Computed values

crystal & space group & case & theory & calculated smallest direct gap [eV] \\
\hline
(100)-oriented Zn$_{2}$CdSeTe$_{2}$ surface & I$\bar{4}$m2 & slab thickness = 6.4 Å & r2SCAN+D4 & 1.679 \\
(100)-oriented ZnCdMgTe$_{3}$ surface & Imm2 & slab thickness = 8.9 Å & HSEsol+SOC & 2.349 \\
(11$\bar{2}$0)-oriented ScAcTeO$_{6}$ surface & P312 & slab thickness = 10.7 Å & HISS & 4.983 \\
Ca2ZnO3 & Immm & - & r2SCAN & 3.678 \\